DFT results

r2SCAN+rVV10 run on HNMe2 adsorbed on amorphous SiO2 with 4.1 F per nm², coverage 0.69 per nm², intact (remark: one small patch, and a learned potential made the glass; the surface is metastable, as it has a lower form) finished: deformation energy of the surface = 1.13 eV, deformation energy of the adsorbate = 0.05 eV, interaction energy of the deformed adsorbate and surface = -1.95 eV, nonlocal dispersion term of the adsorption energy = -0.22 eV